{"compound": "Si2As3PO14", "space_group": "P1", "method": "revPBE+D3(BJ)", "electron band mass [m₀]": 0.52}